Computed values

MgLaYO4 (I4mm)
functional: WC
remark: doubtful
harmonic average of the effective mass of holes over crystal directions: 1.534 m0